Tl2CdF4 (space group Pbam) was studied in r2SCAN, where its cell volume per atom equals 19 Å^3/atom.

trigonal BiTlTe2 (space group P-3m1, No. 164) was studied in HSE06, where its calculated band gap E_g equals 0.6 eV.

Within r2SCAN, rhombohedral Ir7Np12 (space group R-3, No. 148) is found to have a site magnetic moment (max.) of 3.54 μ_B, a magnetization of 1.27 T, an absolute spin polarisation at the Fermi level of 40 % and a FM stabilisation energy against the most favourable competing order of 5 meV per magnetic atom.

Within r2SCAN+rVV10, hexagonal ordered RbMo3Se1.5S1.5 (space group P-6, No. 174) is found to have a cell volume per atom of 23 Å^3/atom.